Calculated properties

1. YPt (Cmcm), compare: structure: RPBE against the same structure relaxed again energy in RPBE above the lower structure in its try's report 10 meV per atom
2. BN (F-43m), compare: structure: RPBE against the same structure relaxed again energy in RPBE above the lower structure in its try's report 148 meV per atom
3. Sc2S3 (R-3), compare: structure: RPBE against the same structure relaxed again energy in RPBE above the lower structure in its try's report 17 meV per atom
4. BaMg2P2 (I4/mmm), compare: structure: RPBE against the same structure energy in RPBE above the lower structure in its try's report 38 meV per atom